First-principles data

FeNbGe2 [Pmmn] (spins parallel) was studied in OFR2, where its largest atomic spin magnetic moment equals 2.572 Bohr magnetons.

Ca₂RuSbO₆ [C2/m, no. 12] was studied in r²SCAN, where its ρ equals 5.505 g/cm^3, its average nearest-neighbour interatomic distance equals 2.053 Å, its lattice constant a equals 9.640 Å, its unit cell dimension b equals 5.495 Å, its lattice constant c equals 5.542 Å and its lattice angle β of the conventional cell equals 124.9 deg.